1. orthorhombic BaGeO₃: r2SCAN (remark: signs depend on the cell's orientation) piezoelectric stress coefficient e14 -0.02 C/m², piezoelectric stress coefficient e25 -0.01 C/m², piezoelectric stress coefficient e36 -0.17 C/m²
2. CaSc₂O₄ (Pnma, #62): r2SCAN static relative permittivity 20.1
3. Ba₂NbO₃N (Cmcm, #63): r2SCAN ΔH_f -2.66 eV/atom
4. C₆H₁₂MgO₁₄P₂ (P-1, #2), positive charge carriers (holes): HSE06+SOC (remark: The holes are so heavy that they may hop rather than move in bands, which the calculation assumes) 900 K Seebeck coefficient when doped to 1e+18 carriers per cubic centimeter 793 μV/K, 900 K Seebeck coefficient when doped to 1e+19 carriers per cubic centimeter 595 μV/K, 900 K Seebeck coefficient when doped to 1e+20 carriers per cubic centimeter 396 μV/K, 900 K Seebeck coefficient when doped to 1e+21 carriers per cubic centimeter 194 μV/K